DFT results

SrGeVO₅ (space group #15) by r²SCAN+U -> single-crystal elastic constant C11 210 GPa, single-crystal elastic constant C12 72.0 GPa, single-crystal elastic constant C13 69.9 GPa, single-crystal elastic constant C22 275 GPa, single-crystal elastic constant C23 85.2 GPa, single-crystal elastic constant C33 260 GPa
HgZnO₂ (space group #166) by r2SCAN -> single-crystal elastic constant C11 147 GPa, single-crystal elastic constant C12 69.6 GPa, single-crystal elastic constant C13 82.6 GPa, single-crystal elastic constant C33 414 GPa, single-crystal elastic constant C44 0.2 GPa, single-crystal elastic constant C14 3.1 GPa
Pd₉AgBi₂ (space group #123) by r2SCAN -> single-crystal elastic constant C11 177 GPa, single-crystal elastic constant C12 136 GPa, single-crystal elastic constant C13 131 GPa, single-crystal elastic constant C33 176 GPa, single-crystal elastic constant C44 59.4 GPa, single-crystal elastic constant C66 54.5 GPa
HfZr₃Ti (space group #63) by r2SCAN -> single-crystal elastic constant C44 23.6 GPa, single-crystal elastic constant C55 61.6 GPa, single-crystal elastic constant C66 37.7 GPa
Sb2O2(SO4) (space group P21212) by r²SCAN+rVV10 -> single-crystal elastic constant C11 70.6 GPa, single-crystal elastic constant C12 17.4 GPa, single-crystal elastic constant C13 10.8 GPa, single-crystal elastic constant C22 74.9 GPa, single-crystal elastic constant C23 18.7 GPa, single-crystal elastic constant C33 36.6 GPa
Dy₂NiMnO₆ (space group #14) by r²SCAN+U -> single-crystal elastic constant C11 300 GPa, single-crystal elastic constant C12 156 GPa, single-crystal elastic constant C13 127 GPa, single-crystal elastic constant C22 307 GPa, single-crystal elastic constant C23 143 GPa, single-crystal elastic constant C33 322 GPa
Ni₃AuSn₆ (space group #166) by r2SCAN -> single-crystal elastic constant C11 152 GPa, single-crystal elastic constant C12 73.0 GPa, single-crystal elastic constant C13 63.3 GPa, single-crystal elastic constant C33 164 GPa, single-crystal elastic constant C44 42.3 GPa, single-crystal elastic constant C14 8.8 GPa
NaLi3(NH2)4 (space group I-4) by r2SCAN -> single-crystal elastic constant C16 -1.3 GPa
Zn₂Pd₃O₈ (space group #12) by r2SCAN -> single-crystal elastic constant C11 175 GPa, single-crystal elastic constant C12 82.5 GPa, single-crystal elastic constant C13 130 GPa, single-crystal elastic constant C22 289 GPa, single-crystal elastic constant C23 109 GPa, single-crystal elastic constant C33 272 GPa
CaScHfPt₂ (space group #119) by r2SCAN -> single-crystal elastic constant C11 138 GPa, single-crystal elastic constant C12 89.1 GPa, single-crystal elastic constant C13 88.1 GPa, single-crystal elastic constant C33 146 GPa, single-crystal elastic constant C44 25.7 GPa, single-crystal elastic constant C66 47.5 GPa
Ca3Ni6PtB2 (space group R-3m) by r2SCAN -> single-crystal elastic constant C11 208 GPa, single-crystal elastic constant C12 76.9 GPa, single-crystal elastic constant C13 75.4 GPa, single-crystal elastic constant C33 241 GPa, single-crystal elastic constant C44 53.2 GPa, single-crystal elastic constant C14 8.6 GPa
C₂H₆BiN₉OS (space group #2) by r²SCAN+rVV10 -> single-crystal elastic constant C44 15.2 GPa, single-crystal elastic constant C55 12.3 GPa, single-crystal elastic constant C66 16.1 GPa, single-crystal elastic constant C14 1.1 GPa, single-crystal elastic constant C15 -6.4 GPa, single-crystal elastic constant C16 0.7 GPa
Sc₇BCl₁₂ (space group #146) by r2SCAN -> single-crystal elastic constant C11 65.1 GPa, single-crystal elastic constant C12 16.7 GPa, single-crystal elastic constant C13 16.3 GPa, single-crystal elastic constant C33 68.0 GPa, single-crystal elastic constant C44 25.4 GPa, single-crystal elastic constant C14 4.4 GPa
Ba₅OSe₄ (space group #79) by r²SCAN+rVV10 -> single-crystal elastic constant C11 82.0 GPa, single-crystal elastic constant C12 24.0 GPa, single-crystal elastic constant C13 14.3 GPa, single-crystal elastic constant C33 82.6 GPa, single-crystal elastic constant C44 15.5 GPa, single-crystal elastic constant C66 24.7 GPa
La3CuAg3 (space group Imm2) by r2SCAN -> single-crystal elastic constant C11 57.0 GPa, single-crystal elastic constant C12 39.0 GPa, single-crystal elastic constant C13 41.3 GPa, single-crystal elastic constant C22 81.3 GPa, single-crystal elastic constant C23 58.4 GPa, single-crystal elastic constant C33 74.6 GPa
C16H26Cu2N4O12 (space group P-1) by r²SCAN+rVV10 -> single-crystal elastic constant C11 32.2 GPa, single-crystal elastic constant C12 12.0 GPa, single-crystal elastic constant C13 30.6 GPa, single-crystal elastic constant C22 25.2 GPa, single-crystal elastic constant C23 9.3 GPa, single-crystal elastic constant C33 50.3 GPa
La₃BiSe₂ (space group #164) by r²SCAN+rVV10 -> single-crystal elastic constant C11 112 GPa, single-crystal elastic constant C12 36.5 GPa, single-crystal elastic constant C13 53.0 GPa, single-crystal elastic constant C33 93.1 GPa, single-crystal elastic constant C44 56.0 GPa, single-crystal elastic constant C14 25.0 GPa
Ca₃LaRh (space group #12) by r2SCAN -> single-crystal elastic constant C11 48.2 GPa, single-crystal elastic constant C12 13.8 GPa, single-crystal elastic constant C13 16.6 GPa, single-crystal elastic constant C22 39.8 GPa, single-crystal elastic constant C23 17.1 GPa, single-crystal elastic constant C33 45.0 GPa
Ti5Ag (space group Cmmm) by r2SCAN -> single-crystal elastic constant C44 61.0 GPa, single-crystal elastic constant C55 80.0 GPa, single-crystal elastic constant C66 60.6 GPa
BaCu₂SnSeS₃ (space group #1) by r²SCAN+rVV10 -> single-crystal elastic constant C45 0.1 GPa, single-crystal elastic constant C46 2.6 GPa, single-crystal elastic constant C56 5.0 GPa
Ba(ClO₃)₂·H₂O (space group #15) by r2SCAN -> single-crystal elastic constant C44 20.8 GPa, single-crystal elastic constant C55 14.3 GPa, single-crystal elastic constant C66 12.6 GPa, single-crystal elastic constant C15 3.2 GPa, single-crystal elastic constant C25 -2.6 GPa, single-crystal elastic constant C35 2.2 GPa
Mn₃CrS₆ (space group #148) by r2SCAN -> single-crystal elastic constant C11 112 GPa, single-crystal elastic constant C12 48.0 GPa, single-crystal elastic constant C13 36.7 GPa, single-crystal elastic constant C33 94.8 GPa, single-crystal elastic constant C44 23.8 GPa, single-crystal elastic constant C14 -0.7 GPa
Y3Sb2S (space group P-3m1) by r²SCAN+rVV10 -> single-crystal elastic constant C11 129 GPa, single-crystal elastic constant C12 37.0 GPa, single-crystal elastic constant C13 54.1 GPa, single-crystal elastic constant C33 118 GPa, single-crystal elastic constant C44 65.4 GPa, single-crystal elastic constant C14 19.7 GPa
NbPd9Sn2 (space group P4/mmm) by r2SCAN -> single-crystal elastic constant C11 254 GPa, single-crystal elastic constant C12 146 GPa, single-crystal elastic constant C13 141 GPa, single-crystal elastic constant C33 243 GPa, single-crystal elastic constant C44 77.5 GPa, single-crystal elastic constant C66 88.2 GPa
Ba₃Au₄Si₄ (space group #12) by r2SCAN -> single-crystal elastic constant C44 29.4 GPa, single-crystal elastic constant C55 32.8 GPa, single-crystal elastic constant C66 32.3 GPa, single-crystal elastic constant C15 -0.8 GPa, single-crystal elastic constant C25 2.5 GPa, single-crystal elastic constant C35 9.6 GPa
Eu₆TeO₁₂ (space group #148) by r2SCAN -> single-crystal elastic constant C15 -1.2 GPa
InNF (space group #12) by r²SCAN+rVV10 (remark: elastically unstable) -> single-crystal elastic constant C44 -2.9 GPa, single-crystal elastic constant C55 2.5 GPa, single-crystal elastic constant C66 1.4 GPa, single-crystal elastic constant C15 -0.7 GPa, single-crystal elastic constant C25 0.1 GPa, single-crystal elastic constant C35 -0.2 GPa
Sc₆Zr₂N (space group #15) by r2SCAN -> single-crystal elastic constant C44 43.0 GPa, single-crystal elastic constant C55 35.6 GPa, single-crystal elastic constant C66 37.2 GPa, single-crystal elastic constant C15 -1.4 GPa, single-crystal elastic constant C25 2.9 GPa, single-crystal elastic constant C35 -4.0 GPa
Gd2GeO5 (space group P21/c) by r2SCAN -> single-crystal elastic constant C44 51.7 GPa, single-crystal elastic constant C55 34.6 GPa, single-crystal elastic constant C66 53.3 GPa, single-crystal elastic constant C15 -25.5 GPa, single-crystal elastic constant C25 -5.3 GPa, single-crystal elastic constant C35 -27.9 GPa
CoRh₂TeO₈ (space group #65) by r²SCAN+U -> single-crystal elastic constant C44 83.7 GPa, single-crystal elastic constant C55 110 GPa, single-crystal elastic constant C66 23.3 GPa
NaSmP₄O₁₂ (space group #14) by r2SCAN -> single-crystal elastic constant C44 25.3 GPa, single-crystal elastic constant C55 30.6 GPa, single-crystal elastic constant C66 42.1 GPa, single-crystal elastic constant C15 2.2 GPa, single-crystal elastic constant C25 -0.6 GPa, single-crystal elastic constant C35 4.7 GPa
CaLaNiIr (space group #38) by r2SCAN -> single-crystal elastic constant C44 32.1 GPa, single-crystal elastic constant C55 31.5 GPa, single-crystal elastic constant C66 19.9 GPa